Computed values

Q: What does PBEsol give for cubic Pd$_{4}$Al$_{5}$Si$_{3}$ [P$\bar{4}$3m, cubic] (wavelength: 585, thickness: 10)?
A: The least plasma energy over polarisations is 6.16 eV, the ratio of the second-greatest to the greatest of the three principal plasma energies is 1, the width of the clear window above the lowest plasmon is 0.00 eV, the reflectance at 585 nm is 33 %, the plasmonic quality −ε1/ε2 at 585 nm is 0.16 and the lightness L* is 65.

Q: What does r2SCAN+rVV10 give for tetragonal NaAl$_{5}$Ge [I4/mmm, tetragonal]?
A: The volume is 17.9 Å³ per atom.

Task: estimate the HSE06 result for cubic NaAg$_{3}$S$_{2}$ [Fd$\bar{3}$m, cubic].
Answer: theoretical band gap 1.95 eV

Task: estimate the r2SCAN result for rhombohedral Ti$_{2}$CN [R$\bar{3}$m, rhombohedral].
Answer: magnetic moment 0.00 μB per atom